Task: estimate the RPA result for Nb₅Ge₃ in I4/mcm, #140 (geometry: r2SCAN).
Answer: energy of formation -0.56 eV per atom

Task: estimate the PBE0 result for Rh2TiSn in I4/mmm.
Answer: lattice constant a 4.106 Å and lattice constant c 7.271 Å